Computed values

At the RPBE level, hexagonal close-packed Tm (remark: 4f moments left out) shows a spin magnetic moment μS on the thulium atom of 0.00 μ_B. Measurements on it find an ordered moment of 7 μB (hexagonal, for Tm, neutron diffraction).